Computed values

When La3YO6 (Pm) (-1% biaxial strain in the (001) plane) is calculated with PBEsol, the volume is 15.2 Å³/atom. When tetragonal InGaN₂ (#122) is calculated with PBEsol, the volume is 13.3 Å³/atom. We ran MACE-MPA-0 (machine-learned potential) on cubic Li₂LaGa (#225) and found that its volume is 20.3 Å³/atom. When cubic LiY₂Al (#225) is calculated with MACE-MPA-0 (machine-learned potential), the volume is 24.0 Å³/atom. We ran PBEsol on orthorhombic Pb₂SnSeTe₂ (#44) (biaxially strained by +0.8% in the (010) plane) and found that its volume is 31.4 Å³/atom. We ran PET-MAD-S 1.6 (machine-learned potential) on orthorhombic ZrTiN₂ (#65) (biaxially strained by +1% in the (010) plane) and found that its volume is 11.0 Å³/atom. We ran LDA on tetragonal CoAgAl₂ (#123) and found that its volume is 13.2 Å³/atom. When monoclinic YSc₂InN₄ (#10) (biaxially strained by +0.75% in the (001) plane) is calculated with LAK, the volume is 13.0 Å³/atom.